Calculations on CsMgCrCl6 (P312) with r²SCAN+U+rVV10 yield a calculated band gap of 2.95 eV.
Calculations on In3AuPt12 (P4/mmm) with r²SCAN yield a calculated band gap of 0.00 eV.
With HSE, we obtain for Ba4Fe2WMoO12 (C2) a calculated band gap of 1.59 eV.
With HSE, we obtain for RaEuHfSnO6 (F-43m) a calculated band gap of 3.13 eV.
With HSE, we obtain for NaYC2N4 (Pbcn) a calculated band gap of 5.02 eV.
With r²SCAN, we obtain for SrCoGe3 (I4mm) a calculated band gap of 0.00 eV.
With HSE, we obtain for HgAgI (Pm) a calculated band gap of 0.96 eV.
With HSE, we obtain for ordered Sr0.5Ca0.5O (I41/amd) a calculated band gap of 5.02 eV.
Calculations on SnCuSbSe3 (P21/m) with r²SCAN+rVV10 yield a calculated band gap of 0.44 eV.
With HSE, we obtain for 2H-AgGaO2 (P63/mmc) a calculated band gap of 2.06 eV. Experiment gives AgGaO2 (β, cristobalite type) a band gap of 2.18 eV.
With HSE, we obtain for BaCuCmO2(BO3) (P4bm) a calculated band gap of 2.81 eV.
With r²SCAN+rVV10, we obtain for PuTe2Se (Cmcm) a calculated band gap of 0.00 eV.